Calculated properties

a-SiO2 surface at a coverage of 4.1 F nm⁻², etch step (*O)SiF3 + ClF3(g) → *OClF2 + SiF4(g) (ClF3 breaking the last Si-O back bond; once the site has reacted with 2 HF), Si site with initial Si-F bond lengths of 1.56, 1.57 and 1.57 Å and Si-O of 1.60 Å, cleavage of the 1.60 Å bond, 1.45 nm² surface cell by r²SCAN+rVV10 (remark: one edge is a state of the slab's back; one patch of a glass that a learned potential made; one site of one small amorphous model; the surface is metastable, as it has a lower form) → lowest unoccupied eigenvalue of the reacted slab, referenced to the vacuum level, with no gas-phase products present -4.89 eV
monoclinic ZrO2, point defect Se_O, 3-coordinate O site, mean O–Zr bond length 2.09 Å, spin-only moments 0 μB (charge 0) and 1 μB (charge -1) by DD-r²SCAN → total mass-weighted distortion ΔQ (0/-1) 1.87 amu^½ Å, maximum ionic displacement between the 0 and -1 charge states 0.18 Å
amorphous ternary oxide containing indium and zinc in a mole ratio of 5 to 1, O atom (bonded to 4 In; to 3 In without the defect; 2.37 Å from the defect) at interstitial H (charge -1; as H on metal; nearest metals In at 1.9 Å, In at 1.9 Å, In at 2.3 Å, In at 3.0 Å and Zn at 3.6 Å) by LAK on r²SCAN geometries (remark: such values missed their lab check; a learned potential made the glass; usually not the lowest form at this charge) → ¹⁷O NMR quadrupolar coupling parameter C_Q -1.73 MHz
diamond cubic Si (Fd-3m), Al_Si–Vac_Si center, minimum-energy configuration at every charge state by hybrid DFT (HSE06) (remark: the spin is unsure) → acceptor ionization energy (0/1-) 0.40 eV, pressure derivative of the (0/-1) level position above the valence-band maximum -21 meV/GPa, d[E_C − ε(0/-1)]/dP 3 meV/GPa
alpha-GaN, point defect Na_Ga, charge -2, C3v symmetry, local vibrational mode: the 2nd highest of 7, mostly of atoms other than the defect's Na by HSE06 at r²SCAN's lattice (remark: may lie within the host's longitudinal optical band) → wave number within the harmonic approximation 774 cm-1
F2 adsorbed on fluorinated anatase TiO2(101), with 5.2 terminal F and 5.2 bridging F per nm², coverage 0.86 per nm², intact by rev-vdW-DF2//r²SCAN+rVV10 (remark: not checked against measurements; at best metastable, as a reacted form is lower in r2SCAN+rVV10) → adsorption energy, negative when adsorption is favourable -0.08 eV
gaseous AlMe3(OMe2), name: (dimethyl ether)trimethylaluminium by binary-encounter-Bethe (BEB) theory on G0W0 levels//ωB97X-D3(BJ) (remark: not checked against measurements) → total electron-impact ionization cross section at 10 eV 0.240 Å², total electron-impact ionization cross section at 12 eV 0.970 Å², total electron-impact ionization cross section at 15 eV 3.29 Å², total electron-impact ionization cross section at 20 eV 8.09 Å², total electron-impact ionization cross section at 30 eV 15.0 Å², total electron-impact ionization cross section at 50 eV 20.4 Å²
a-SiOₓ with x = 1.75 and one extra La atom, total cell charge 0, mean over cells of the lowest-energy site by DFT (r2SCAN) (remark: the glass is a bond-switching model) → net spin magnetization 1 μ_B
amorphous ternary oxide containing gallium and zinc in a mole ratio of 2 to 1, Ga atom (bonded to 4 O; 3.08 Å from the defect) at an O vacancy (charge 0; the missing O was bonded to 2 Ga and 1 Zn; nearest metals Zn at 1.5 Å, Ga at 1.6 Å, Ga at 1.8 Å, Ga at 3.1 Å and Ga at 3.3 Å) by LAK on r²SCAN geometries (remark: such values missed their lab check; a learned potential made the glass) → ⁷¹Ga quadrupolar coupling constant C_Q -22.4 MHz
gold interstitial in hydrogenated SiCN glass, 39 at.% hydrogen, total cell charge 0, mean over cells of the lowest-energy site by DFT (r2SCAN) (remark: not checked against measurements; the glass is a bond-switching model; charge or spin leaves the guest in some cells) → solution energy with bulk gold as the reference state 1.78 eV, dissolution energy with respect to a free Au atom -1.65 eV
amorphous In-Ga-Zn-O (In:Ga:Zn = 2:1:3), O atom (bonded to 2 In and 2 Zn at 1.95 to 2.26 Å), pristine structure from quench run 3 by r²SCAN with semicore states (remark: such values missed their lab check; a learned potential made the glass) → ¹⁷O NMR quadrupolar coupling parameter C_Q -2.60 MHz
the gas-phase oxidative addition RhCl3 + Si2H6 → Rh(SiH3)2Cl3 by ωB97M-V//ωB97X-D3(BJ) (remark: this method missed its lab check on transition metals' reaction enthalpies; a ground state's spin is unsure; a species has a lower, rearranged form; an atom bridges the metal and another atom in the product; a species is a high-lying triplet, not what would really form) → ΔH of reaction at 298 K -109.2 kJ mol⁻¹, Gibbs free energy of reaction at 100 °C and 1 bar -51.7 kJ mol⁻¹, Gibbs free energy of reaction at 200 °C and 1 bar -35.6 kJ mol⁻¹, Gibbs free energy of reaction at 300 °C and 1 bar -19.5 kJ mol⁻¹, Gibbs free energy of reaction at 400 °C and 1 bar -3.6 kJ mol⁻¹